| Formula | Space group | Method | Formation energy from the elements [eV per atom] |
|---|---|---|---|
| SnFe3Ge2 | #191 | MS0 | -0.11 |